r2SCAN+U predicts that brownmillerite (AlFeCa2O5) has a net magnetic moment of 0.00 μB/atom. DFT (r2SCAN) gives tetragonal Pd2PtAgB (palladium platinum silver boride) [P4/mmm] a plasma frequency of 2.72 eV, a rms Fermi velocity of 6.55 ×10⁵ m/s, a resistivity times mean free path of 45.6 ×10⁻¹⁶ Ω m², a lowest plasma frequency of 2.34 eV, a highest plasma frequency of 2.89 eV and a resistivity times mean free path along best axis of 39.6 ×10⁻¹⁶ Ω m². DFT (r2SCAN) gives orthorhombic Al3Cu2NiHf2Sc [Amm2] a permittivity at 633 nm (ε1) of 0.55 and a permittivity at 633 nm (ε2) of 19. DFT (r2SCAN) gives tetragonal LaCoAl4Si2 (lanthanum cobalt aluminum silicide) [P4/mmm] a states at the Fermi level per eV per atom of its element (La 5d) of 0.26, a states at the Fermi level per eV per atom of its element (La 4f) of 0.14, a states at the Fermi level per eV per atom of its element (Co 3d) of 0.11, a states at the Fermi level per eV per atom of its element (Al 3p) of 0.14 and a states at the Fermi level per eV per atom of its element (Si 3p) of 0.18. DFT (r2SCAN) predicts that CaNi5Ga2 [Immm] has a quadrupole coupling size (Ga) of 15.2 MHz and a highest NQR line (Ga) of 7.93 MHz. DFT (r2SCAN) predicts that orthorhombic V-Pt-Al compound V12Pt3Al [Pmmm] has a nearest neighbours (V–V) of 2.32 Å, a nearest neighbours (V–Pt) of 2.65 Å and a nearest neighbours (V–Al) of 2.66 Å. DFT (r2SCAN) predicts that orthorhombic ZrNbSi (zirconium niobium silicide) [Pnma] has an absorption of a small sphere in water (400 to 700 nm) of 13 μm²/μm³ and an absorption of a small sphere in water (700 to 1350 nm) of 4.6 μm²/μm³. r2SCAN+rVV10 gives monoclinic Ba-Sr-Au compound BaSrAu [C2/m] a field gradient Vzz (Ba) of 1.00 ×10²¹ V/m², a field gradient's asymmetry (Ba) of 0.84, a quadrupole coupling size (Ba) of 5.68 MHz, a highest NQR line (Ba) of 3.16 MHz, a field gradient Vzz (Sr) of 0.60 ×10²¹ V/m² and a field gradient's asymmetry (Sr) of 0.54. r2SCAN+rVV10 predicts that SO2F2 [P41212] has a distance to the next valence band of 0.00 eV. r2SCAN+U+rVV10 predicts that Tl5MnCl8 [Cmmm] has a formation energy of -1.13 eV/atom. r2SCAN+rVV10 shifted to the HSE06 gap gives monoclinic Na3AmI6 (sodium americium iodide) [C2] a refractive index at long wavelengths of 1.93, an electronic permittivity of 3.74, a refractive index at 589 nm of 1.90, a birefringence at long wavelengths of 0.022, a birefringence at 589 nm of 0.423 and an onset of direct absorption at 1 per μm of 1.87 eV. DFT (r2SCAN) predicts that orthorhombic Zr-Fe-Ga compound Zr2Fe3Ga4 [Fmmm] has a log moment slope with log volume of 1.26 and a hydrostatic bulk modulus of 131 GPa.